Simulation summary

Compound & Space group & Case & Functional & Remark & Result \\
\hline
ferroelectric orthorhombic HfO2 & - & N-Zr pair (N_O–Zr_Hf), charge 0, spin 1/2, on the O site with 3 Hf at a mean 2.10 Å, about C1 symmetry, nucleus: O with 1 Zr at 2.04 Å and 2 Hf at 2.13 to 2.16 Å, 2.68 Å from the atom with the most spin & PBEsol on HSE06 geometries & the electron may be partly the host's own & ¹⁷O isotropic hyperfine coupling constant -10.9 MHz; anisotropic ¹⁷O hyperfine coupling constant b (A∥ = a + 2b) -9.07 MHz; ¹⁷O quadrupolar coupling constant CQ 1.54 MHz; net unpaired spin inside the atomic Voronoi polyhedron 0.057 electrons \\
α-Al2O3 & R-3c, no. 167 & Ca-Zr pair (Ca_Al–Zr_Al), charge +2, spin 1, about C1 symmetry, nucleus: O with 3 Al at 1.86 to 1.93 Å, 1 Ca at 2.14 Å and 1 O at 2.14 Å, 2.14 Å from the atom with the most spin & DD-PBE0 on HSE06 geometries & - & ¹⁷O isotropic hyperfine coupling constant -36.3 MHz; anisotropic ¹⁷O hyperfine coupling constant b (A∥ = a + 2b) -34.5 MHz; ¹⁷O quadrupolar coupling constant CQ -6.43 MHz; net unpaired spin inside the atomic Voronoi polyhedron 0.409 electrons \\
beta-Ga2O3 & C2/m & Al on Ga's site next to Zn on Ga's site, charge +1, spin 1, on the Ga site with 4 O at a mean 1.84 Å and the Ga site with 6 O at a mean 2.00 Å, about C1 symmetry, nucleus: O with 2 Ga at 1.91 to 2.02 Å and 1 Zn at 2.00 Å, 3.13 Å from the atom with the most spin & r²SCAN on HSE06 geometries & in a test radical the isotropic part was over 25% off the all-electron value & ¹⁷O isotropic hyperfine coupling constant -49.0 MHz; anisotropic ¹⁷O hyperfine coupling constant b (A∥ = a + 2b) -48.3 MHz \\
m-ZrO2 & - & Nb-F pair (Nb_Zr–F_i), charge -1, spin 1/2, about C1 symmetry, nucleus: O with 3 Zr at 2.16 to 2.24 Å and 1 Nb at 2.24 Å, 2.24 Å from the atom with the most spin & DD-PBE0 on HSE06 geometries & - & ¹⁷O isotropic hyperfine coupling constant -2.79 MHz; anisotropic ¹⁷O hyperfine coupling constant b (A∥ = a + 2b) -3.13 MHz; ¹⁷O quadrupolar coupling constant CQ 0.42 MHz; net unpaired spin inside the atomic Voronoi polyhedron 0.025 electrons \\